Computed values

At the DFT (r2SCAN) level, orthorhombic Mg₈GaAl₂ (#71) (remark: metallic, and in good metals electrons carry most of the heat) shows a ratio of bulk to shear moduli (K/G) of 2.25, a longitudinal wave speed cL of 5.72 km/s, a transverse speed of sound of 3.02 km/s, a mean acoustic wave velocity of 3.38 km/s, a Debye temperature of 365 K and a minimum lattice thermal conductivity of 0.86 W/m-K.
According to DFT (r2SCAN), tetragonal ordered Hf₀.₅Zr₄.₅In (#123) has a shortest Zr–Zr distance of 3.13 Å, a shortest Hf–Zr bond length of 3.17 Å and a shortest Zr–In bond length of 3.17 Å.
According to r2SCAN shifted to the HSE06 gap, orthorhombic GdYO₃ (#62) has a zero-frequency electronic refractive index of 1.99, a high-frequency dielectric constant ε∞ of 3.95, an index of refraction at 589 nm of 2.02, a zero-frequency electronic birefringence Δn(0) of 0.051, an optical birefringence at 589 nm of 0.053 and an Abbe number Vd of 40.
According to r2SCAN+rVV10, tetragonal K₈BaSe₆ (#121) has a principal EFG component Vzz at the K site of -0.32 ×10²¹ V/m², a η of the EFG at K of 0.59, an unsigned quadrupole coupling constant (QCC) of K of 0.466 MHz, a position of the highest-frequency peak in the potassium NQR spectrum of 0.247 MHz, a principal EFG component Vzz at the Ba site of 11.0 ×10²¹ V/m² and a η of the EFG at Ba of 0.00.